First-principles data

According to HSE06, Mo$_{\mathrm{Al}}$ (next to 6 Al and 6 Co) in Co$_{2}$Al$_{5}$ [P6$_{3}$/mmc] (sublattice concentration 1/20) has a N(E) within ~0.4 eV of E$_{F}$ of 0.249 states/eV per atom.
At the r2SCAN+D3(BJ) level, Sn$_{\mathrm{Pt}}$ in PtTe [R-3m] (12.5% Sn doping) shows a N(E) within ~0.4 eV of E$_{F}$ of 0.482 states/eV per atom.
According to MS-PBEl, Ge$_{\mathrm{Al}}$ (site 3 of 5) in Sr$_{2}$MgAl$_{7}$ [P-4m2] (sublattice concentration 1/28) has a N(E) within ~0.4 eV of E$_{F}$ of 0.242 states/eV per atom.
At the r2SCAN level, ZrWN [P4/nmm] shows a N(E) within ~0.4 eV of E$_{F}$ of 0.853 states/eV per atom.
At the r2SCAN+D3(BJ)-ATM level, neutral O$_{\mathrm{i}}$ in Ir$_{4}$Rh$_{5}$ [I4/mmm] (supercell size: 27 atoms) shows a N(E) within ~0.4 eV of E$_{F}$ of 1.185 states/eV per atom.
At the PBEsol level, Y$_{3}$CuGa$_{2}$Al$_{3}$ [P31m] shows a N(E) within ~0.4 eV of E$_{F}$ of 0.408 states/eV per atom.
According to rVV10, Be$_{12}$W [I4/mmm] has a N(E) within ~0.4 eV of E$_{F}$ of 0.149 states/eV per atom.
At the r2SCAN-L level, In substituting for Co in CsCl-type CoSi [Pm-3m] (12.5% In) shows a N(E) within ~0.4 eV of E$_{F}$ of 0.632 states/eV per atom, a DOS spin polarization near E$_{F}$ of -38.69 % and a max. atomic spin moment m$_{s}$ of 0.423 μ_B.
According to HSE06, theta-Al$_{2}$Cu [I4/mcm] has a N(E) within ~0.4 eV of E$_{F}$ of 0.285 states/eV per atom.
At the r2SCAN+D3(BJ) level, a neutral Rh vacancy (4-fold site) in MgRh6Si4 [P-6m2] (33-atom cell) shows a N(E) within ~0.4 eV of E$_{F}$ of 0.332 states/eV per atom.
At the r2SCAN level, Bi$_{\mathrm{Y}}$ in pyrochlore Y$_{2}$V$_{2}$O$_{7}$ (sublattice concentration 1/8) shows a N(E) within ~0.4 eV of E$_{F}$ of 0.203 states/eV per atom, a DOS spin polarization near E$_{F}$ of 99.61 %, a cell spin magnetic moment of 8 μ_B and a max. atomic spin moment m$_{s}$ of 0.947 μ_B.
According to GAM, neutral V$_{\mathrm{Zn}}$ in Cu$_{9}$ZnGa$_{2}$ [P4/mmm] (supercell size: 48 atoms) has a N(E) within ~0.4 eV of E$_{F}$ of 0.277 states/eV per atom.
According to HISS, neutral Cu$_{\mathrm{Hf}}$ in HfCuAl$_{5}$ [P4/mmm] (supercell size: 28 atoms) has a N(E) within ~0.4 eV of E$_{F}$ of 0.297 states/eV per atom.
At the WC level, Sc3In3Sb2Te4 [P-1] shows a N(E) within ~0.4 eV of E$_{F}$ of 0.317 states/eV per atom.
According to optB88-vdW, Ti$_{3}$Se [Pm-3n] has a N(E) within ~0.4 eV of E$_{F}$ of 1.354 states/eV per atom.
At the AM05 level, Mg$_{2}$VO$_{4}$ [Fd-3m] shows a N(E) within ~0.4 eV of E$_{F}$ of 0.372 states/eV per atom, a DOS spin polarization near E$_{F}$ of 99.53 % and a max. atomic spin moment m$_{s}$ of 0.957 μ_B.
At the r2SCAN+rVV10 level, SrNiCu$_{2}$ [R3m] shows a N(E) within ~0.4 eV of E$_{F}$ of 0.493 states/eV per atom.
According to r2SCAN+SOC, a neutral Si-on-Ge antisite (site 4 of 7) in Ge7Si2C3 [Cm] (36-atom cell) has a N(E) within ~0.4 eV of E$_{F}$ of 0.049 states/eV per atom.
According to PBEsol, YNi4As2 [P42/mnm] has a N(E) within ~0.4 eV of E$_{F}$ of 0.739 states/eV per atom.
According to PBEsol, neutral V$_{\mathrm{Rh}}$ (5-fold site) in La$_{2}$Rh$_{3}$ZnP$_{4}$ [P-4m2] (supercell size: 30 atoms) has a N(E) within ~0.4 eV of E$_{F}$ of 0.369 states/eV per atom.
According to r2SCAN+SOC, trigonal BaSi2 [P-3m1] has a N(E) within ~0.4 eV of E$_{F}$ of 0.299 states/eV per atom.
At the r2SCAN level, Cr substituting for Fe in ScFeGe [P4/nmm] (1 in 8) shows a N(E) within ~0.4 eV of E$_{F}$ of 0.595 states/eV per atom, a DOS spin polarization near E$_{F}$ of -15.84 %, a cell spin magnetic moment of 23.1 μ_B and a max. atomic spin moment m$_{s}$ of 2.900 μ_B.
At the r2SCAN+SOC level, neutral Ir$_{\mathrm{Sn}}$ (site 2 of 3) in Sr$_{2}$Ir$_{3}$AgSn$_{4}$ [P-4m2] (supercell size: 30 atoms) shows a N(E) within ~0.4 eV of E$_{F}$ of 0.631 states/eV per atom.
According to LDA, Zr$_{5}$Sn$_{3}$Si [P6$_{3}$/mcm] has a N(E) within ~0.4 eV of E$_{F}$ of 0.599 states/eV per atom.